Simulation summary

| compound | space group | theory | bulk modulus [GPa] |
|---|---|---|---|
| ZrV2Mn | Immm | MACE-MPA-0 (machine-learned potential) | 147 |
| HfV8Mo3 | P3m1 | PET-OMat-S (machine-learned potential) | 184 |
| MgMo4Ir5 | P4/mmm | SevenNet-l3i5 (machine-learned potential) | 243 |
| CsRb2Au3SbAs | R3m | PET-OMat-S (machine-learned potential) | 16 |
| Mn2Fe3Ge3 | R-3m | PET-OMat-S (machine-learned potential) | 207 |
| Cs4PdPtNi2H12 | C2/m | PET-OMat-S (machine-learned potential) | 23 |
| Hf2TaRu | P4/mmm | PBEsol | 174 |
| PtZn7 | Fm-3m | PET-OMAD-S (machine-learned potential) | 111 |
| La2AgAuGa4 | Amm2 | PBEsol | 85 |
| AgCu2MnSe4 | I-42m | SevenNet-0 (machine-learned potential) | 51 |
| Y4ZnAl3 | P4/mmm | HSE06 | 66 |
| NbCl3Br | C2/m | HSE06+D3 | 13 |